Task: estimate the DFT (PBEsol) result for randomly placed Pt atoms on Al sites in Al [Fm-3m] (12.0 per 100 lattice sites).
Answer: typical nearest-neighbour Pt–Pt separation 3.14 Å, typical dNN(Pt→Al) 2.64 Å and typical nearest-neighbour Al–Al separation 2.75 Å

Q: What does DFT (PBEsol) give for Pt randomly substituted for Ru in Ru (elemental ruthenium) [P6_3/mmc, #194] (defect-to-lattice-site ratio 3.1:100)?
A: The typical nearest-neighbour Pt–Pt separation is 3.72 Å, the typical dNN(Pt→Ru) is 2.65 Å and the typical nearest-neighbour Ru–Ru separation is 2.61 Å.